| Crystal | Symmetry | System | Method | Remark | Result |
|---|---|---|---|---|---|
| Ca₂Au₃InAl₄ | P-4m2 | neutral native In interstitial (Inᵢ), 30-atom host supercell | r2SCAN meta-GGA | - | density of states within about 0.4 eV of the Fermi energy 0.349 states/eV per atom |
| ScPt2Zn | I4/mmm | neutral Sc-on-Pt antisite, 32-atom cell | optB88-vdW | - | density of states within about 0.4 eV of the Fermi energy 0.380 states/eV per atom |
| ScPd14Zn | P4/mmm | neutral Pd vacancy (site 5 of 5), 32-atom cell | HSE06 hybrid DFT | - | density of states within about 0.4 eV of the Fermi energy 0.673 states/eV per atom |
| Co₇P₄ | P-6m2 | neutral H at an interstitial site (Hᵢ), 33-atom host supercell | DFT (PBEsol) | - | density of states within about 0.4 eV of the Fermi energy 0.961 states/eV per atom; spin polarisation near the Fermi level -16.24 %; total magnetic moment per cell 0.582 μB; largest local magnetic moment (spin contribution) 0.459 μB |
| Ba₂CuO₃ | Immm | - | r2SCAN+D3(BJ)-ATM | - | density of states within about 0.4 eV of the Fermi energy 0.124 states/eV per atom |
| B3N2As | P3m1 | - | r2SCAN+rVV10 | - | density of states within about 0.4 eV of the Fermi energy 0.077 states/eV per atom |
| TiW₂Mo₄Al | R-3m | neutral W-on-Ti antisite (WTi), 32-atom host supercell | HISS | - | density of states within about 0.4 eV of the Fermi energy 0.573 states/eV per atom |
| C11b Cr2Al | I4/mmm | Cu substituting for Cr, 1 in 18 | DFT (PBEsol) | - | density of states within about 0.4 eV of the Fermi energy 0.727 states/eV per atom |
| Y₂Sc₆O | Fm-3m | - | HSE06 hybrid DFT | - | density of states within about 0.4 eV of the Fermi energy 1.185 states/eV per atom |
| Ru₅Si₃ | Pbam | Sb dopant on a Si site (SbSi) (8-fold site), site fraction 1/12 | DFT (PBEsol) | - | density of states within about 0.4 eV of the Fermi energy 0.765 states/eV per atom |
| MnCoPd3Ni3 | P4mm | - | r2SCAN+rVV10 | doubtful: the cell isn't fully relaxed | density of states within about 0.4 eV of the Fermi energy 0.678 states/eV per atom; spin polarisation near the Fermi level -53.84 %; largest local magnetic moment (spin contribution) 3.847 μB |
| CaMg₈Rh₄ | C2/m | - | r2SCAN+D3(BJ) | - | density of states within about 0.4 eV of the Fermi energy 0.490 states/eV per atom |
| SrCuBi | R3m | - | HSE06 hybrid DFT | - | density of states within about 0.4 eV of the Fermi energy 0.090 states/eV per atom |
| C15 NbCo₂ | - | Ir dopant on a Nb site (IrNb), site fraction 1/8 | DFT-LDA | - | density of states within about 0.4 eV of the Fermi energy 1.487 states/eV per atom |
| La4SbN2 | P21/m | neutral La vacancy (16-fold site), 28-atom cell | TM | - | density of states within about 0.4 eV of the Fermi energy 0.596 states/eV per atom |
| Y₂Rh₅As₂ | P4/mmm | Ni dopant on a Rh site (NiRh) (14-fold site), site fraction 1/20 | DFT (PBEsol) | - | density of states within about 0.4 eV of the Fermi energy 0.530 states/eV per atom |
| Nb₂Mo₃S₇Se₃ | Cm | - | optB88-vdW | - | density of states within about 0.4 eV of the Fermi energy 0.277 states/eV per atom |
| perovskite LiNiH₃ | - | - | PBEsol+SOC | - | density of states within about 0.4 eV of the Fermi energy 0.154 states/eV per atom |
| Hf₅Ta₂C₇ | C2/m | N dopant on a C site (NC) (site 4 of 4), site fraction 1/21 | r2SCAN meta-GGA | - | density of states within about 0.4 eV of the Fermi energy 0.212 states/eV per atom |
| YAu₃Ga₂ | C2/m | - | HSE06 hybrid DFT | - | density of states within about 0.4 eV of the Fermi energy 0.283 states/eV per atom |
| Nb₂RuIr₃ | P2/m | - | vdW-DF | - | density of states within about 0.4 eV of the Fermi energy 0.564 states/eV per atom |
| TiRhCu4 | F-43m | Nb substituting for Ti, 1 in 4 | r2SCAN+SOC | - | density of states within about 0.4 eV of the Fermi energy 0.562 states/eV per atom |
| Pt6Pd4Si5 | C2 | Ni substituting for Pt (site 5 of 6), 1 in 12 | HSE06 hybrid DFT | - | density of states within about 0.4 eV of the Fermi energy 0.279 states/eV per atom |
| PdWP₂ | P6₃/mmc | C dopant on a P site (CP), site fraction 1/16 | HSE06 hybrid DFT | - | density of states within about 0.4 eV of the Fermi energy 0.179 states/eV per atom |
| Y₂Ni₃ZnGa₄ | P-4m2 | neutral Zn-on-Ni antisite (ZnNi) (4-fold site), 30-atom host supercell | r2SCAN meta-GGA | - | density of states within about 0.4 eV of the Fermi energy 0.541 states/eV per atom |
| Sr₂NiCuP₂ | P-6m2 | neutral native P interstitial (Pᵢ), 24-atom host supercell | BEEF-vdW | - | density of states within about 0.4 eV of the Fermi energy 0.300 states/eV per atom |
| Ti₄Co₇Ge₃Si₃ | R3m | Ni dopant on a Co site (NiCo) (12-fold site), site fraction 1/14 | r2SCAN+rVV10 | - | density of states within about 0.4 eV of the Fermi energy 0.727 states/eV per atom |
| Y₃GaN | Pm-3m | neutral Ga vacancy (VGa), 40-atom host supercell | revTPSS | - | density of states within about 0.4 eV of the Fermi energy 0.582 states/eV per atom |
| NbIrCo₂ | P4/mmm | - | HSE12s | - | density of states within about 0.4 eV of the Fermi energy 0.353 states/eV per atom |
| Ni₅Pd₃B₄ | Cm | - | HSEsol | - | density of states within about 0.4 eV of the Fermi energy 0.291 states/eV per atom |
| D0c Pt₃Al | - | Li dopant on an Al site (LiAl), 25% Li-doped | SG4 | - | density of states within about 0.4 eV of the Fermi energy 0.642 states/eV per atom |
| B2 PdIn | - | Sc dopant on an In site (ScIn), site fraction 1/16 | HSE06 hybrid DFT | - | density of states within about 0.4 eV of the Fermi energy 0.299 states/eV per atom |